Computed values

* In3Al2P3Sb2 in R3m, (11-20) surface, 8.4 Å film: GGA-PBEsol electron affinity 4.08 eV
* KLaTi₂O₆ in P4/mmm, #123, substitutional Cl impurity at the O site (ClO) (site 3 of 3), 1/24 substitution: r²SCAN+rVV10 (remark: doubtful: it includes the strain energy of another functional's geometry) energy of substitution 3.48 eV
* VCo3 in Pm-3m, Zr substituting for V, 1 in 8: HISS electronic DOS in a window of about ±0.4 eV centered on the Fermi energy 0.260 states/eV per atom
* ZrTiCu in I4mm, (100) surface, 9.2 Å film: r²SCAN+SOC WF 3.57 eV
* BaFeO₆I in P312, #149, neutral O monovacancy (VO), 27-atom cell, chemical potentials of the pure elements: GGA-PBEsol (remark: not the ground state) E_f 1.62 eV
* Pt3Ir2Al in Cmmm: HSE cell volume per atom 14.5 Å3/atom
* RuAl₆Si₂ in P6̄2m, #189, (101̄0) surface, thickness t = 17.5 Å: MS1 WF 3.79 eV
* TiNbSe in P4/nmm, #129: LDA (VWN) calculated electronic band gap 0.00 eV
* MgSnFeF6 in C2, (100) surface, 10.5 Å film: r²SCAN electron affinity 2.72 eV
* α-Na₂Cr₂O₇, substitutional Cl impurity at the O site (ClO) (site 1 of 7), 1/28 substitution: HSE calculated maximum bandgap in the neighbourhood of the Fermi energy 3.099 eV, calculated energy gap between occupied and unoccupied states 3.099 eV, net spin magnetization integrated over the cell 1 μ_B, highest spin magnetic moment among all atomic sites 0.811 μ_B
* Co₂AgCu in R3m, #160, (112̄0) surface, thickness t = 3.9 Å: HSE (remark: doubtful: it includes the strain energy of another functional's geometry) E_surf 1.25 J m⁻²
* RbMo₃Se₃ in P6₃/m, #176, (0001) surface, thickness t = 8.9 Å: HISS+SOC electron affinity 4.12 eV
* Nb5Se4 in I4/m: PBEsol+U+SOC electronic DOS in a window of about ±0.4 eV centered on the Fermi energy 0.548 states/eV per atom
* Sr2OPo in P4/nmm: rev-vdW-DF2 calculated electronic band gap 1.80 eV
* La2YScO6 in R3: GGA-PBEsol hole effective mass m_h* harmonically averaged over directions 1.507 m_0, G_VRH 47.48 GPa, Young's modulus E in the Hill approximation 127.0 GPa, maximum zone-centre phonon frequency ω_max of the modelled cell 569.4 cm^-1, excess enthalpy over a mechanical mixture of R3̄ LaYO₃ and R3̄ LaScO₃ 5.893 meV atom⁻¹, Poisson's ratio (Hill) 0.338
* Ba₃Zn₂P₄ in C2/m, #12, substitutional Ga impurity at the Zn site (GaZn), 1/8 substitution: GGA-PBEsol energy of substitution 0.05 eV